Computed values

Compound & Symmetry & Case & Theory & Result \\
\hline
Ba₆ZrS₈ & Fm3̄m & arsenic-for-sulfur substitution (5-fold site), site fraction 1/16 & hybrid DFT (HSE06) & calculated largest Eg near the Fermi energy 1.653 eV; calculated HOMO-LUMO gap 0.000 eV; total spin magnetic moment of the cell 1 μ_B; maximum local spin moment 0.522 μ_B \\
Sn₃PtS₇Se & Cm & antimony-for-sulfur substitution (site 4 of 5), site fraction 1/14 & hybrid DFT (HSE06) & calculated largest Eg near the Fermi energy 0.514 eV; calculated HOMO-LUMO gap 0.000 eV \\